First-principles data

gas-phase reaction Ru(EtCp)Et(CO)2 + SiH4 → Ru(EtCp)H(CO)2 + SiH3Et / transition-state theory on ωB97M-V//PBE0-D3(BJ) (remark: not checked against measurements; oxidative addition wasn't searched) / common logarithm of the pseudo-unimolecular rate constant in s⁻¹ at 200 °C with the co-reactant at 100 Pa: -31.0 / common logarithm of the pseudo-unimolecular rate constant in s⁻¹ at 300 °C with the co-reactant at 100 Pa: -25.1 / common logarithm of the pseudo-unimolecular rate constant in s⁻¹ at 400 °C with the co-reactant at 100 Pa: -21.0
gas-phase reaction TaI5 + SiH4 → TaHI4 + SiH3I / transition-state theory on r2SCAN-D4//PBE0-D3(BJ) (remark: not checked against measurements) / common logarithm of the pseudo-unimolecular rate constant in s⁻¹ at 200 °C with the co-reactant at 100 Pa: -4.7 / common logarithm of the pseudo-unimolecular rate constant in s⁻¹ at 300 °C with the co-reactant at 100 Pa: -3.4 / common logarithm of the pseudo-unimolecular rate constant in s⁻¹ at 400 °C with the co-reactant at 100 Pa: -2.5
gas-phase reaction Ge(acac)2 + H2O → Ge(OH)(acac) + Hacac, acac: acetylacetonato / transition-state theory on ωB97M-V (remark: not checked against measurements; the barrier from the reactants' complex may be much higher) / common logarithm of the pseudo-unimolecular rate constant in s⁻¹ at 200 °C with the co-reactant at 100 Pa: -1.4 / common logarithm of the pseudo-unimolecular rate constant in s⁻¹ at 300 °C with the co-reactant at 100 Pa: -0.7 / common logarithm of the pseudo-unimolecular rate constant in s⁻¹ at 400 °C with the co-reactant at 100 Pa: -0.2
the gas-phase reaction ZnEt2 + HF → ZnEtF + C2H6 / transition-state theory on PBE0-D3(BJ) (remark: not checked against measurements; the barrier from the reactants' complex may be much higher) / common logarithm of the pseudo-unimolecular rate constant in s⁻¹ at 200 °C with the co-reactant at 100 Pa: 0.2 / common logarithm of the pseudo-unimolecular rate constant in s⁻¹ at 300 °C with the co-reactant at 100 Pa: 0.7 / common logarithm of the pseudo-unimolecular rate constant in s⁻¹ at 400 °C with the co-reactant at 100 Pa: 1.0
the gas-phase reaction Te(SiMe3)2 + NH3 → Te(SiMe3)(NH2) + SiHMe3 / transition-state theory on CCSD(T)//PBE0-D3(BJ) (remark: not checked against measurements; the barrier from the reactants' complex may be much higher) / common logarithm of the pseudo-unimolecular rate constant in s⁻¹ at 200 °C with the co-reactant at 100 Pa: -31.7 / common logarithm of the pseudo-unimolecular rate constant in s⁻¹ at 300 °C with the co-reactant at 100 Pa: -25.6 / common logarithm of the pseudo-unimolecular rate constant in s⁻¹ at 400 °C with the co-reactant at 100 Pa: -21.3
gas-phase reaction TaEt5 + NH3 → TaEt4(NH2) + C2H6 / transition-state theory on r2SCAN-D4//PBE0-D3(BJ) (remark: not checked against measurements; the barrier from the reactants' complex may be much higher) / common logarithm of the pseudo-unimolecular rate constant in s⁻¹ at 200 °C with the co-reactant at 100 Pa: -1.2 / common logarithm of the pseudo-unimolecular rate constant in s⁻¹ at 300 °C with the co-reactant at 100 Pa: -0.6 / common logarithm of the pseudo-unimolecular rate constant in s⁻¹ at 400 °C with the co-reactant at 100 Pa: -0.1
gas-phase reaction SiCl4 + NH3 → SiCl3(NH2) + HCl / transition-state theory on CCSD(T)//PBE0-D3(BJ) (remark: not checked against measurements; the barrier from the reactants' complex may be much higher) / common logarithm of the pseudo-unimolecular rate constant in s⁻¹ at 200 °C with the co-reactant at 100 Pa: -6.0 / common logarithm of the pseudo-unimolecular rate constant in s⁻¹ at 300 °C with the co-reactant at 100 Pa: -4.5 / common logarithm of the pseudo-unimolecular rate constant in s⁻¹ at 400 °C with the co-reactant at 100 Pa: -3.4
gas-phase reaction Ir(MeCp)(chd) + HF → IrF(chd) + MeCpH, chd: 1,3-cyclohexadiene / transition-state theory on PBE0-D3(BJ) (remark: not checked against measurements; the saddle lies below the separated products; the barrier from the reactants' complex may be much higher) / common logarithm of the pseudo-unimolecular rate constant in s⁻¹ at 200 °C with the co-reactant at 100 Pa: -11.3 / common logarithm of the pseudo-unimolecular rate constant in s⁻¹ at 300 °C with the co-reactant at 100 Pa: -8.9 / common logarithm of the pseudo-unimolecular rate constant in s⁻¹ at 400 °C with the co-reactant at 100 Pa: -7.2